First-principles data

Crystal	System	Theory	Remark	¹⁷O a_iso [MHz]	Principal value of A(¹⁷O) with the smallest magnitude [MHz]	¹⁷O hyperfine principal value (intermediate in magnitude) [MHz]	Principal value of A(¹⁷O) with the largest magnitude [MHz]
low-density non-crystalline InGaZnO4 (mass density 5.53 g/cm³)	O atom (neighbours Ga at 1.88 Å (which has 4 O), Zn at 2.00 Å (4 O), Zn at 2.13 Å (4 O), In at 2.26 Å (4 O); 3.31 Å from the defect) at an O vacancy (charge +1; the missing O was bonded to 2 In and 1 Ga; nearest metals In at 1.9 Å, In at 2.2 Å, Ga at 2.9 Å, Ga at 3.2 Å and Zn at 3.2 Å)	HSE06 on r²SCAN geometries	not checked against measurements; a learned potential made the glass; this form is never the stable one in HSE06	-50.8	-38.6	-38.6	-75.2
amorphous InZnO_x (In/Zn = 1/3)	O atom (neighbours In at 2.02 Å (which has 4 O), Zn at 2.03 Å (4 O), Zn at 2.03 Å (4 O), Zn at 2.35 Å (4 O); 2.79 Å from the defect) at an O vacancy (charge +1; the missing O was bonded to 1 In and 3 Zn; nearest metals Zn at 1.9 Å, Zn at 1.9 Å, Zn at 2.5 Å, In at 2.6 Å and In at 3.3 Å)	r2SCAN	not checked against measurements; a learned potential made the glass; it may ionize in a larger cell; this form is never the stable one in HSE06	-60.3	-53.0	-53.4	-74.6
amorphous mixed oxide of indium, gallium and zinc in the atomic proportions 4:1:1	O atom (neighbours Ga at 1.84 Å (which has 4 O), Ga at 1.97 Å (4 O), In at 2.15 Å (5 O), Zn at 2.43 Å (4 O); 2.61 Å from the defect) at interstitial H (charge 0; as H on metal; nearest metals Zn at 1.8 Å, Zn at 2.3 Å, Zn at 2.3 Å, Ga at 2.3 Å and Ga at 2.5 Å)	LAK on r²SCAN geometries	a learned potential made the glass; the structure isn't a minimum in HSE06; this form is never the stable one in HSE06	-23.5	-14.0	-14.1	-42.3
amorphous GaZnO_x (Ga/Zn = 1/1)	O atom (neighbours Ga at 1.85 Å (which has 4 O), Ga at 1.85 Å (3 O), Zn at 1.96 Å (4 O); 3.36 Å from the defect) at an O vacancy (charge +1; the missing O was bonded to 3 Ga; nearest metals Ga at 1.8 Å, Ga at 2.0 Å, Ga at 2.1 Å, Zn at 3.3 Å and Zn at 3.6 Å)	LAK on r²SCAN geometries	not checked against measurements; a learned potential made the glass; this form is never the stable one in HSE06	-69.5	-56.8	-57.0	-94.8